{"formula": "Al4 Ir2 Rh1 Ti1", "sg": "R-3m", "case": "(11-20) slab, 6.4 Å slab", "xc": "r2SCAN", "remark": "not the ground state", "net magnetization [Bohr magnetons per atom]": 0.1}
{"formula": "Co2PtNi3Al6", "sg": "P2/m", "case": "(100) surface, 12.2 Å film", "xc": "r2SCAN", "net magnetization [Bohr magnetons per atom]": 0.2}
{"formula": "Ni7Al", "sg": "I4/mmm", "case": "(100) surface, 3.5 Å film", "xc": "PBEsol", "net magnetization [Bohr magnetons per atom]": 0.5}
{"formula": "Hf2 Mn1 Rh1", "sg": "Fm-3m", "case": "(110) slab, 9.0 Å slab", "xc": "HSE06", "net magnetization [Bohr magnetons per atom]": 0.4}
{"formula": "Cr1 Ge2 Li1 O6", "sg": "C2/c", "case": "(010) slab, 8.5 Å slab", "xc": "BEEF-vdW", "net magnetization [Bohr magnetons per atom]": 0.3}
{"formula": "FeIr2Rh", "sg": "I4/mmm", "case": "(100) surface, 5.7 Å film", "xc": "HSE06", "net magnetization [Bohr magnetons per atom]": 1.2}
{"formula": "Ru2IrCo", "sg": "P-6m2", "case": "(11-20) surface, 5.3 Å film", "xc": "PBEsol", "net magnetization [Bohr magnetons per atom]": 0.4}
{"formula": "Ni4 Pt3", "sg": "Immm", "xc": "OFR2", "net magnetization [Bohr magnetons per atom]": 0.6}
{"formula": "Cr1 Ni5", "sg": "P-62m", "case": "(10-10) slab, 14.7 Å slab", "xc": "HSE06", "net magnetization [Bohr magnetons per atom]": 1.2}
{"formula": "Cd1 Cl6 Cr1 Tl1", "sg": "P312", "case": "(11-20) slab, 9.7 Å slab", "xc": "HSE12", "net magnetization [Bohr magnetons per atom]": 0.3}
{"formula": "Hf3 V1", "sg": "Fm-3m", "xc": "PBEsol", "net magnetization [Bohr magnetons per atom]": 0.4}
{"formula": "ErVO4 (erbium orthovanadate)", "sg": "I41/a", "case": "(001) slab, 8.3 Å slab", "xc": "r2SCAN", "net magnetization [Bohr magnetons per atom]": 0.5}
{"formula": "Co1 Ni1", "sg": "Pnma", "case": "(010) slab, 7.9 Å slab", "xc": "AM05", "net magnetization [Bohr magnetons per atom]": 1.2}
{"formula": "Co1 Ga5 Ir6", "sg": "Immm", "case": "(001) slab, 6.4 Å slab", "xc": "r2SCAN", "net magnetization [Bohr magnetons per atom]": 0.3}
{"formula": "Fe2 Mn2 Ni3 Pd1", "sg": "P4/mmm", "case": "(110) slab, 9.3 Å slab", "xc": "PBEsol", "net magnetization [Bohr magnetons per atom]": 1.9}
{"formula": "Co2 Ru1 Ta1", "sg": "I4/mmm", "case": "(100) slab, 3.7 Å slab", "xc": "r2SCAN", "net magnetization [Bohr magnetons per atom]": 0.7}
{"formula": "L21 TiFe2Ga", "case": "(110) slab, 8.1 Å slab", "xc": "PBEsol", "remark": "doubtful", "net magnetization [Bohr magnetons per atom]": 0.4}
{"formula": "F3 In1 V1", "sg": "C2/m", "xc": "PBEsol", "net magnetization [Bohr magnetons per atom]": 0.5}
{"formula": "Ni2 Pd5", "sg": "I4/mmm", "xc": "HLE17", "net magnetization [Bohr magnetons per atom]": 0.4}
{"formula": "MoMn2B4", "sg": "Immm", "case": "(100) surface, 7.5 Å film", "xc": "HISS", "net magnetization [Bohr magnetons per atom]": 0.8}
{"formula": "Ni1 O6 Sr1 Te1", "sg": "P312", "case": "(11-20) slab, 5.0 Å slab", "xc": "r2SCAN", "net magnetization [Bohr magnetons per atom]": 0.2}
{"formula": "La2NiPtO6", "sg": "P21/c", "xc": "r²SCAN+rVV10", "net magnetization [Bohr magnetons per atom]": 0.2}
{"formula": "Ba1 Cu1 Ir1 Rh1", "sg": "R3m", "case": "(11-20) slab, 8.7 Å slab", "xc": "LDA", "net magnetization [Bohr magnetons per atom]": 0.0}
{"formula": "Al1 Cu1 Mn1 Pt1", "sg": "F-43m", "xc": "PBEsol+SOC", "net magnetization [Bohr magnetons per atom]": 0.9}
{"formula": "Co1 Cu3 Ni1", "sg": "R3m", "case": "(11-20) slab, 3.7 Å slab", "xc": "r²SCAN+rVV10", "net magnetization [Bohr magnetons per atom]": 0.5}
{"formula": "Fe2 Ge1", "case": "(110) surface slab, ca. 11 Å thick, outermost iron exchanged for cobalt", "xc": "HSE06", "net magnetization [Bohr magnetons per atom]": 1.6}
{"formula": "Cd2 Fe1 Mn7 Ta2", "sg": "Pm", "xc": "HSE06", "net magnetization [Bohr magnetons per atom]": 1.6}
{"formula": "Co1 Cs1 F3", "sg": "P63/mmc", "case": "(11-20) slab, 12.5 Å slab", "xc": "r2SCAN", "remark": "doubtful: the cell isn't fully relaxed", "net magnetization [Bohr magnetons per atom]": 0.6}
{"formula": "Cr4Fe5", "sg": "I4/mmm", "case": "(110) surface, 11.8 Å film", "xc": "mBEEF", "net magnetization [Bohr magnetons per atom]": 1.3}
{"formula": "Fe2 Mn1 Ni1", "sg": "P3m1", "case": "(11-20) slab, 6.1 Å slab", "xc": "r2SCAN", "net magnetization [Bohr magnetons per atom]": 2.7}
{"formula": "Cr1 Cs4 Te4", "sg": "I-42m", "xc": "r2SCAN", "net magnetization [Bohr magnetons per atom]": 0.2}
{"formula": "Cr2 Mn3 Nb1 Ru6", "sg": "C2/m", "xc": "LDA", "net magnetization [Bohr magnetons per atom]": 1.1}